BaZrF6 (Cmme), Zr on Ba's site, in the growth that favours it most by r2SCAN with HSE06 band edges -> E_form (E_F at midgap) -2.87 eV
GaxIn1−xTaO4 (x = 0.65) (P2/c, No. 13), disordered solid solution by r2SCAN -> heat of mixing 12.5 meV per atom, alloy interaction parameter 0.330 eV per shared site, crystal density 8.23 g/cm³, (V − V_Vegard)/V_Vegard 0.1 %